[vdW-DF-cx] orthorhombic NbNi2 in Immm, #71, +2.4% isotropic strain within the (001) plane (remark: doubtful: the differences between the cells may be largely numerical noise or rounding): lowest optical-branch frequency at the BZ center (negative for an imaginary mode) = 149.4 cm-1
[DFT-PBEsol] Pt3Rh in Pm-3m, at 2 GPa: lowest optical-branch frequency at the BZ center (negative for an imaginary mode) = 134.3 cm-1